HSE06 run on 4H-carborundum, migration of the Cl interstitial, path: the lowest for long-range travel within one plane, charge -1 (remark: not checked against measurements) finished: migration barrier Em = 1.33 eV
RPBE run on cubic gold dialuminide [Fm-3m], Al self-interstitial (remark: the same calculation in r2SCAN missed its lab check on diffusion in compounds) finished: migration barrier Em = 0.92 eV, activation energy for diffusion (formation + migration), stoichiometric crystal at 300 °C = 2.34 eV
RPBE run on tetragonal copper dialuminide [I4/mcm], Al vacancy (remark: the same calculation in r2SCAN missed its lab check on diffusion in compounds) finished: Em in the basal plane = 0.54 eV, Q⊥c (formation plus migration), stoichiometric crystal at 300 °C = 1.68 eV, Em along c = 0.54 eV, activation enthalpy for diffusion parallel to c, ΔHf + ΔHm, at stoichiometry and 300 °C = 1.68 eV
RPBE run on tetragonal pentatungsten trisilicide [I4/mcm], Si vacancy (remark: the same calculation in r2SCAN missed its lab check on diffusion in compounds; a lower path may exist) finished: Em in the basal plane = 5.34 eV, Q⊥c (formation plus migration), stoichiometric crystal at 300 °C = 5.91 eV
PBEsol run on β-gallium sesquioxide [C2/m], Be–vacancy pair moving on the Ga sublattice, path: the lowest for long-range travel along one line, charge -4 (remark: the pair may not be bound; not checked against measurements) finished: migration barrier Em = 1.48 eV
RPBE run on the Si vacancy on Si-terminated C49 HfSi2(021), ideal cut (remark: the same calculation in r2SCAN missed its lab check on pure metals' adatoms; another, rearranged cut of this plane is lower; this ideal face wouldn't be stable in equilibrium) finished: energy barrier to migration parallel to [100] = 0.94 eV, diffusion activation energy Q = E_f + Em along [100], stoichiometric crystal at 300 °C = 1.45 eV, hopping barrier along [100] measured from the deepest metastable state on the hop path = 0.73 eV, migration barrier perpendicular to [100] = 1.60 eV, activation energy for diffusion perpendicular to [100] (formation + migration), stoichiometric crystal at 300 °C = 2.12 eV
r2SCAN run on orthorhombic titanium disilicide [Fddd], Pt diffusion by exchange with a vacancy, on Si's site, paired with a vacancy of Si, axes a < b < c (remark: not checked against measurements; an upper bound; activation energies built on it missed their lab check) finished: migration barrier Em (∥ [1-10]) = 1.27 eV, upper limit on the migration energy for diffusion in all three dimensions = 1.34 eV, peak energy of the highest impurity–vacancy exchange step, measured from the most strongly bound impurity–vacancy pair = 0.85 eV
r2SCAN run on monoclinic ordered Hf₀.₅Zr₀.₅O₂ [Pc], migration of the Zn interstitial, an ordered alloy, path: the lowest for long-range travel along one line, charge +2 (remark: not checked against measurements) finished: migration barrier Em = 1.65 eV
r2SCAN run on atomic Ru adsorbed on the Al/Ru-terminated (110) facet of Ru₂Al₃ (structure type Os₂Al₃), ideal cut (remark: this method missed its lab check on pure metals' adatoms; its lowest form is Ru on Al's site plus Al adatom; uses lower magnetic states in which it wasn't relaxed; this ideal face wouldn't be stable in equilibrium) finished: energy barrier to migration parallel to [-110] = 1.00 eV, diffusion activation energy Q = E_f + Em along [-110], stoichiometric crystal at 300 °C = 2.61 eV, hopping barrier along [-110] measured from the deepest metastable state on the hop path = 0.28 eV, saddle-point energy for hopping along [-110], referenced to the unreconstructed defect = 0.33 eV, migration barrier perpendicular to [-110] = 1.33 eV, activation energy for diffusion perpendicular to [-110] (formation + migration), stoichiometric crystal at 300 °C = 2.93 eV
PBEsol run on aluminium nitride, migration of the He interstitial, path: the lowest for long-range travel along one line, charge 0 (remark: not checked against measurements) finished: migration barrier Em = 1.65 eV, ΔVm (> 0 if the migration barrier rises under compression) = 2.0 Å³, slope of migration energy vs. tensile biaxial strain in the (001) plane = -126 meV/%, strain derivative of the migration barrier for uniaxial stress along [100] (tensile strain positive) = -44 meV/%
r2SCAN run on diffusion of the Si self-interstitial along the coincidence interface of Si-terminated CoSi2(111) with Ta-terminated WC-type TaN(0001), matched at 7:12 surface cells, rotated by 10.9°, TaN strained by -2.2% and -2.2% (remark: this method missed its lab check; an idealized interface; may depend on the cell's width) finished: [-101] migration barrier = 1.90 eV, [1-21] migration barrier = 1.90 eV
RPBE run on Ni vacancy on Al-terminated D513 Ni2Al3(0001), ideal cut, lowest-energy termination (remark: the same calculation in r2SCAN missed its lab check on pure metals' adatoms; this ideal face wouldn't be stable in equilibrium) finished: diffusion barrier Em = 1.84 eV, activation energy for diffusion (formation + migration), stoichiometric crystal at 300 °C = 2.29 eV
optB86b-vdW on r2SCAN geometries run on tetragonal iridium(IV) oxide [P4₂/mnm], migration of the Cu interstitial (remark: not checked against measurements; a structure wasn't relaxed in its final electronic state) finished: migration barrier Em (∥ [001]) = 0.08 eV, migration energy for three-dimensional diffusion = 2.65 eV, dissolution energy of Cu at the rate-limiting saddle point (reference: bulk copper) = 3.07 eV
HSE06 on r2SCAN geometries run on trigonal divanadium nitride [P-31m], migration of the W interstitial (remark: not checked against measurements; a lower path may be missing; a hybrid on so coarse a k-mesh is unreliable in a metal) finished: in-plane migration barrier, (001) plane = 2.23 eV
PBEsol run on anatase titanium(IV) oxide, migration of the In interstitial, path: the lowest for long-range travel, charge +3 (remark: not checked against measurements) finished: migration barrier Em = 0.82 eV, ΔVm (> 0 if the migration barrier rises under compression) = -5.5 Å³, slope of migration energy vs. tensile biaxial strain in the (001) plane = 93 meV/%, minimum strain derivative of the migration barrier over orientations, uniaxial stress along [100] (tensile strain positive) = -78 meV/%, (∂Em/∂ε)_max over orientations, uniaxial stress along [100], tension positive = 155 meV/%
RPBE run on orthorhombic zirconium disilicide [Cmcm], V_Zr-V_Si divacancy (remark: the same calculation in r2SCAN missed its lab check on diffusion in compounds; a lower path may exist) finished: activation energy for migration along [100] = 2.09 eV, Qa (E_f + Em), stoichiometric crystal at 300 °C = 4.35 eV, Em along c = 2.08 eV, activation enthalpy for diffusion parallel to c, ΔHf + ΔHm, at stoichiometry and 300 °C = 4.33 eV
HSE06 on r2SCAN geometries run on cubic tantalum(IV) carbide [Fm-3m], migration of the Ru interstitial (remark: not checked against measurements; a hybrid on so coarse a k-mesh is unreliable in a metal) finished: migration energy for three-dimensional diffusion = 1.16 eV
PBEsol on r2SCAN geometries run on hexagonal tantalum(III) nitride [P-6m2], Ru diffusion by exchange with a vacancy, on N's site, paired with a vacancy of N (remark: not checked against measurements; activation energies built on it missed their lab check) finished: in-plane migration barrier, (001) plane = 3.77 eV, upper limit on the migration energy for diffusion in all three dimensions = 4.99 eV, peak energy of the highest impurity–vacancy exchange step, measured from the most strongly bound impurity–vacancy pair = 1.70 eV
PBEsol run on diffusion of the Al vacancy in bulk RuAl (remark: the same calculation in r2SCAN missed its lab check; not relaxed in its magnetic state) finished: migration activation energy = 2.68 eV
PBEsol on r2SCAN geometries run on hexagonal niobium(III) nitride [P-6m2], Al diffusion by exchange with a vacancy, on N's site, paired with a vacancy of N (remark: not checked against measurements; an upper bound; activation energies built on it missed their lab check) finished: in-plane migration barrier, (001) plane = 3.12 eV, upper limit on the migration energy for diffusion in all three dimensions = 5.32 eV, peak energy of the highest impurity–vacancy exchange step, measured from the most strongly bound impurity–vacancy pair = 0.85 eV
r2SCAN run on cubic hafnium(III) nitride [Fm-3m], Pt diffusion by exchange with a vacancy, on N's site, paired with a vacancy of N (remark: not checked against measurements; activation energies built on it missed their lab check) finished: migration energy for three-dimensional diffusion = 3.32 eV, peak energy of the highest impurity–vacancy exchange step, measured from the most strongly bound impurity–vacancy pair = 3.32 eV
RPBE run on diffusion of the Al vacancy along the Σ5 (210)[001] symmetric tilt grain boundary in CsCl-type NiAl (remark: not checked against measurements) finished: [001] migration barrier = 0.81 eV, [1-20] migration barrier = 1.50 eV, minimum migration barrier over directions, relative to the bulk value = -0.84 eV, migration barrier in the easiest direction minus the bulk's, plus the segregation energy = -1.17 eV
PBEsol run on Si adatom on Si-terminated fluorite NiSi2(311), ideal cut, lowest-energy termination (remark: the same calculation in r2SCAN missed its lab check on pure metals' adatoms; a lower path may exist; this ideal face wouldn't be stable in equilibrium) finished: energy barrier to migration parallel to [0-11] = 0.95 eV, migration barrier perpendicular to [0-11] = 1.24 eV
DD-r2SCAN run on indium monophosphide, migration of the Ru interstitial, path: the lowest for long-range travel, charge 0 finished: migration barrier Em = 0.50 eV
RPBE run on cubic OsAl [Pm-3m], Al self-interstitial (remark: the same calculation in r2SCAN missed its lab check on diffusion in compounds; a lower path may exist; uses lower magnetic states in which it wasn't relaxed) finished: migration barrier Em = 0.30 eV, activation energy for diffusion (formation + migration), stoichiometric crystal at 300 °C = 5.81 eV
HSE06 run on rutile tin(IV) oxide, migration of the As interstitial, path: the lowest for long-range travel, charge +3 (remark: depends on the cell's size; not checked against measurements) finished: migration barrier Em = 1.69 eV
HSE06 run on beta-trisilicon tetranitride, migration of the Sn interstitial, path: the lowest for long-range travel along one line, charge 0 (remark: not checked against measurements) finished: migration barrier Em = 0.08 eV, ΔVm (> 0 if the migration barrier rises under compression) = -0.4 Å³, slope of migration energy vs. tensile biaxial strain in the (001) plane = -7 meV/%, strain derivative of the migration barrier for uniaxial stress along [100] (tensile strain positive) = -2 meV/%
r2SCAN run on diffusion of the Rh self-interstitial along the coincidence interface of RhAl(110) with O-terminated α-quartz SiO2(0001), matched at 10:6 surface cells, rotated by 0°, SiO2 strained by 0.9% and -1.1% (remark: this method missed its lab check; an idealized interface; metastable, as the host can rebuild around the defect; not relaxed in its magnetic state) finished: [1-10] migration barrier = 2.36 eV, minimum migration barrier over directions, relative to the bulk value = 1.82 eV, migration barrier in the easiest direction minus the bulk's, plus the segregation energy = -4.79 eV
r2SCAN run on bixbyite In2O3 [Ia-3], Ag migration by the interstitial mechanism, path: the lowest for long-range travel, charge +1 (remark: not checked against measurements) finished: migration barrier Em = 1.24 eV, ΔVm (> 0 if the migration barrier rises under compression) = 4.1 Å³, rate of change of the diffusion barrier with equibiaxial tensile strain in the (001) plane, lowest value over orientations = -87 meV/%, strain derivative of the migration barrier for biaxial strain in the (001) plane (tensile positive), maximum over orientations = 5 meV/%, minimum strain derivative of the migration barrier over orientations, uniaxial stress along [110] (tensile strain positive) = -32 meV/%, (∂Em/∂ε)_max over orientations, uniaxial stress along [110], tension positive = 36 meV/%
r2SCAN run on hcp Ru [P63/mmc], Zn migration by the vacancy mechanism, path: the lowest for long-range travel, on Ru's site, paired with a vacancy of Ru finished: migration barrier Em = 2.14 eV
PBEsol run on diffusion of the Ni vacancy along the coincidence interface of NiAl(110) with Ru(0001), matched at 8:15 surface cells, rotated by 30°, Ru strained by -0.2% and -2.2% (remark: the same calculation in r2SCAN missed its lab check; an idealized interface) finished: [001] migration barrier = 1.91 eV
PBEsol run on single Cu atom adsorbed on the (100) surface (Al/Cu termination) of C2/m-structured CuAl, ideal cut, lowest-energy termination, cell with β = 125° (remark: the same calculation in r2SCAN missed its lab check on pure metals' adatoms; a lower form of the defect may exist; this ideal face wouldn't be stable in equilibrium) finished: energy barrier to migration parallel to [0-10] = 0.26 eV, diffusion activation energy Q = E_f + Em along [0-10], stoichiometric crystal at 300 °C = 1.08 eV